Computed values

| Formula | Symmetry | Method | avg. NN distance at the Ge site (7 neighbors) [angstrom] |
|---|---|---|---|
| monoclinic HfZrGe₂O₈ | C2/m | r²SCAN | 2.088 |
| monoclinic GeZrO₄ | Pc | GGA-PBEsol | 2.098 |